Al2 Ga2 N1 P3(010) (Cm), slab thickness = 9.1 Å / r2SCAN+SOC / electron affinity (EA): 4.21 eV
Al2 W1 Zn1(100) (I4̄m2), slab thickness = 9.2 Å / PET-MAD-S 1.6 (machine-learned potential) / γ_surf: 2.37 J/m2
Mo8 Ta1 (I4/mmm) / r2SCAN meta-GGA / density of states within about 0.4 eV of the Fermi energy: 0.538 states/eV per atom
Cl3 Cu1 Rb1 (C2/c), neutral lithium in an interstitial position, relative to the pure elements, supercell of 40 atoms / r2SCAN+D3(BJ) (remark: doubtful: the cell, or its vacuum, may be too small for this result) / formation energy: -2.80 eV
Mg1 O4 Zn3(100) (I4/mmm), slab thickness = 6.4 Å / HISS / electron affinity (EA): 2.56 eV
Mo4 S2 Se1 Te5 (Cm) / DFT-LDA / volume per atom: 21.8 Å³/atom
Al2 As3 In1 (Cmc2₁), neutral aluminum-on-arsenic antisite defect (next to 2 Al and 2 In), relative to the pure elements, supercell of 36 atoms / SevenNet-l3i5 (machine-learned potential) / formation energy: 2.22 eV
Ge1 O2 (I4̄), nitrogen substitutional on oxygen (site 2 of 2), substituted fraction x = 1/24 / r2SCAN meta-GGA / lattice parameter along the a axis: 9.030 angstrom / lattice parameter c: 5.052 angstrom / average nearest-neighbor distance at the 2-coordinate dopant site: 1.828 angstrom / change in average atomic volume: 0.292 %
C1 Ge1 Si2 (Cm), neutral silicon vacancy (site 8 of 8), 48-atom supercell / GFN1-xTB (tight binding) / density of states within about 0.4 eV of the Fermi energy: 0.125 states/eV per atom
Al1 Mn1 (P4/mmm) / PBEsol+DMFT / maximum long-time d-shell magnetic moment in the paramagnetic phase: 2.261 μ_B / largest unscreened (instantaneous) d-shell local moment: 2.756 μ_B
Al1 In1 N4 Sc2(110) (P4/mmm), slab thickness = 11.1 Å / DFT-LDA / calculated minimum vertical band gap: 0.464 eV
Fe1 Mn2 Ni6 Pd2 Pt1 (P1) / PET-OMat-S (machine-learned potential) / B0: 172 GPa
Mg1 N8 W4 Zn3 (C2/m) / N12 / calculated electronic band gap: 0.41 eV
B1 C4 Cs1 N4 (C2/c), germanium substitutional on boron, substituted fraction x = 1/4 / BEEF-vdW / substitutional energy: 4.42 eV
MnAu7 (I4/mmm), neutral Mn vacancy, 32-atom cell / HSE06 hybrid DFT / density of states within about 0.4 eV of the Fermi energy: 0.255 states/eV per atom / spin polarization around the Fermi energy: -3.19 % / total magnetic moment per cell: 4.825 μ_B / largest local magnetic moment (spin contribution): 4.628 μ_B
Br1 Cl3 Pd1 Tl2 (Amm2) / r2SCAN meta-GGA / lattice parameter along the a axis: 4.233 angstrom / unit cell dimension b: 10.46 angstrom / lattice parameter c: 10.06 angstrom
Pb3 Sn1 Te4 (R3̄m), antimony substitutional on tellurium (next to 3 Pb and 3 Sn), substituted fraction x = 1/16 / DFT (PBEsol) / substitutional energy: 0.99 eV
Au1 Pd6 Sn1 (P6̄m2) / MS2 (remark: doubtful: it includes the strain energy of another functional's geometry) / heat of formation: -0.29 eV/atom
H6 Na2 Pd1 (Fm3̄m) / WC (remark: doubtful: the run may have ended in a false, metastable or unconverged electronic or spin state) / calculated electronic band gap: 0.00 eV
Al3 Ca3 Ge2 Zn1 (P6̄2m), neutral zinc-on-germanium antisite defect, 27-atom supercell / DFT (PBEsol) / density of states within about 0.4 eV of the Fermi energy: 0.341 states/eV per atom
U4ReOsAl6 (P-3m1) / r2SCAN meta-GGA / density of states within about 0.4 eV of the Fermi energy: 0.910 states/eV per atom / spin polarization around the Fermi energy: 51.12 % / largest local magnetic moment (spin contribution): 2.387 μ_B
InGa4PAs4 (Imm2) / PET-MAD-S 1.6 (machine-learned potential) / Hill shear modulus: 38.55 GPa / Young's modulus (Voigt–Reuss–Hill average): 96.19 GPa / Poisson's ratio νH in the Hill approximation: 0.247 / theoretical Vickers hardness (Hv, empirical model): 5.822 GPa / longitudinal sound speed in the polycrystalline material: 4.722 km/s / aggregate shear-wave velocity VS: 2.735 km/s
Cs2 I5 Li3(010) (C2/m), slab thickness = 9.3 Å / r2SCAN meta-GGA / valence band maximum below the vacuum level: 5.96 eV
Al1 Ca1 Ga1 Ir1(112̄0) (R3m), slab thickness = 4.3 Å / r2SCAN meta-GGA / work function Φ: 3.08 eV